First-principles data

At the r2SCAN+rVV10 level, Cs3Sc2PuTe6 in C2/m shows a NN Sc–Te separation of 2.98 Å, a NN Pu–Te separation of 3.13 Å and a NN Cs–Te separation of 3.69 Å.

At the r2SCAN+rVV10 level, FrCmTe4 in P4/nbm, #125 shows a minimum Te–Te interatomic distance of 2.80 Å, a nearest-neighbour distance d(Cm–Te) of 3.24 Å and a NN Fr–Te separation of 3.98 Å.